Calculated properties

When SnPtTe4 in P2/m (+2.4% uniaxial strain along [010]) is calculated with PBE, the volume is 29.5 Å³ per atom.
We ran PBEsol on PbZn2GeO6 in R3 and found that its electron effective mass is 0.15 electron masses.
When MoTaS3Se in P3m1 is calculated with PBE+D3(BJ), the formation energy is -1.00 eV per atom.
We ran PBEsol on CsTlTiF6 (cesium thallium titanium fluoride) in P3m1 (uniaxially strained by -1% along [11-20]) and found that its volume is 17.8 Å³ per atom.